We ran rev-vdW-DF2//r²SCAN+rVV10 on WCl5 adsorbed on a full inhibitor layer of acetic acid (bound by AcOH → C2H3O2* + ½ H2; 5.6 per nm²), less one molecule per cell, on clean TiN(100) (1.78 nm² of surface per supercell) (remark: not checked against measurements; its electronic state is in doubt) and found that its molecular ΔE_ads (negative for binding) is -2.21 eV.
When Si(NCO)4 adsorbed on a full inhibitor layer of aniline (bound by aniline → C6H6N* + ½ H2; 5.4 per nm²) on pristine Cu(111) (1.48 nm² of surface per supercell) is calculated with r²SCAN+rVV10 (remark: not checked against measurements), the molecular ΔE_ads (negative for binding) is -0.45 eV.
When H2O adsorbed on a full inhibitor layer of butanoic acid (bound by nPrCOOH → C4H7O2* + ½ H2; 6.3 per nm²) on pristine Ru(0001) (1.57 nm² of surface per supercell) is calculated with rev-vdW-DF2//r²SCAN+rVV10 (remark: r2SCAN+rVV10 missed its lab check on layers' densities and losses; includes a rearrangement of the surface), the molecular ΔE_ads (negative for binding) is -0.79 eV.
When tetrakis(dimethylamido)hafnium adsorbed on a full inhibitor layer of 1-hexyne (bound by BuCCH + OH* → C6H9* + H2O; 5.0 per nm²), less one molecule per cell, on amorphous HfO₂ surface with an OH density of 6.7 nm⁻² (1.19 nm² of surface per supercell) is calculated with optB88-vdW//r²SCAN+rVV10 (remark: not checked against measurements; one patch of a glass that a learned potential made), the molecular ΔE_ads (negative for binding) is -1.14 eV.
We ran HSE06-D3(BJ)//r²SCAN+rVV10 on GaCl3 adsorbed on a full inhibitor layer of (dimethylamino)trimethylsilane (bound by SiMe3(NMe2) + H* → SiC3H9* + C2H7N; 2.8 per nm²) on amorphous SiO₂ surface with an OH density of 4.1 nm⁻² (1.45 nm² of surface per supercell) (remark: not checked against measurements; one patch of a glass that a learned potential made; the slab has a lower form) and found that its molecular ΔE_ads (negative for binding) is -0.76 eV.
We ran optB88-vdW//r²SCAN+rVV10 on Mo(CO)6 adsorbed on a full inhibitor layer of octylphosphonic acid (bound by OctPO3H2 → PC8H18O3* + ½ H2; 5.9 per nm²) on bare Mo(110) (1.54 nm² cell) (remark: not checked against measurements) and found that its molecular ΔE_ads (negative for binding) is -0.49 eV.
We ran rev-vdW-DF2//r²SCAN+rVV10 on tetrakis(dimethylamido)hafnium adsorbed on a full inhibitor layer of dichlorodimethylsilane (bound by SiMe2Cl2 → SiC2H6* + 2 Cl*; 2.0 per nm²) on bare W(110) (1.48 nm² cell) (remark: not checked against measurements; the inhibitors move aside, over an unknown barrier) and found that its molecular ΔE_ads (negative for binding) is -0.64 eV.
When tetrakis(tert-butoxo)hafnium adsorbed on bare amorphous Al2O3 (1.11 nm² cell) is calculated with optB88-vdW//r²SCAN+rVV10 (remark: not checked against measurements; crowded by its periodic images; one patch of a glass that a learned potential made), the molecular ΔE_ads (negative for binding) is -4.00 eV.